DFT results

According to r2SCAN with semicore states, a Zn atom (bonded to 4 O at 1.92 to 2.15 Å) in low-density a-InGaZnO₄ (ρ = 4.75 g/cm³) (defect-free quenched configuration #6) (remark: such values missed their lab check; a learned potential made the glass) has a ⁶⁷Zn NMR quadrupolar coupling parameter C_Q of 27.6 MHz.